Simulation summary

| compound | symmetry | method | remark | energy of mixing from PbS and PbTe in the Fm-3m structure [meV/atom] |
|---|---|---|---|---|
| Pb4Te3S | Pm-3m | HSEsol | doubtful: it includes the strain energy of another functional's geometry | 64.68 |